DFT results

According to DFT-HSE06, P on In's site near the interface of Al2O3 on In-terminated InP(001) (8.6 Å into the InP from interface 2, the lower cation-terminated (001) face of InP against Al2O3, at a site bonded to 4 P) (remark: one site in one model; this method missed its lab check; includes rebonding) has an ET,vert(+1→0) − EV(InP) of 1.30 eV, a reorganization energy in the final charge state, q = +1 → 0 of 0.25 eV and a ΔQ (+1/0) of 9.8 amu^½ Å.